Simulation summary

VMg3O4 (Pm-3m) by revPBE => formation enthalpy -2.29 eV atom⁻¹
γ-tin difluoride (P41212) by DFT-PBE => formation enthalpy -2.26 eV atom⁻¹ [expt.: SnF2 (monoclinic, C2/c): formation enthalpy = -649 kJ/mol]
CoPdSi2 (P21) by SevenNet-0 (machine-learned potential) => formation enthalpy -0.51 eV atom⁻¹
B2 CoAl (Pm-3m) by DFT (LDA) (remark: doubtful: it includes the strain energy of another functional's geometry) => formation enthalpy -0.65 eV atom⁻¹ [expt.: formation enthalpy = -26.4 kcal/mol (CsCl type)]
Au3Mg (Cmmm) by PET-OMAD-S (machine-learned potential) => formation enthalpy -0.40 eV atom⁻¹
NbVO4 (P21/c), spins ferromagnetic by DFT-PBE => formation enthalpy -2.53 eV atom⁻¹
Hg4CdTe5 (R3m) by PET-MAD-S 1.6+D3(BJ) (machine-learned potential) => formation enthalpy -0.26 eV atom⁻¹
Ge2SeTe (R-3m) by DFT (LDA) (remark: doubtful: it includes the strain energy of another functional's geometry) => formation enthalpy -0.15 eV atom⁻¹
Ti3SrBa2O9 (Cmmm) by DFT-PBEsol => formation enthalpy -3.24 eV atom⁻¹
AgGaSeTe (P3m1) by PET-MAD-S 1.6 (machine-learned potential) => formation enthalpy -0.36 eV atom⁻¹
BiInAu3 (P2/m) by DFT-PBEsol => formation enthalpy -0.06 eV atom⁻¹
Al2GaBN4 (Cm) by DFT (LDA) (remark: doubtful: it includes the strain energy of another functional's geometry) => formation enthalpy -1.42 eV atom⁻¹
NbTa2N3 (P-6) by DFT-PBE => formation enthalpy -1.18 eV atom⁻¹
CoAg (P-6m2) by optB86b-vdW => formation enthalpy 0.46 eV atom⁻¹
Al2NiAg (P-6m2) by DFT-r2SCAN => formation enthalpy -0.26 eV atom⁻¹
SnNi2Nb8Si (P422) by DFT-PBE (remark: doubtful: it includes the strain energy of another functional's geometry) => formation enthalpy -0.13 eV atom⁻¹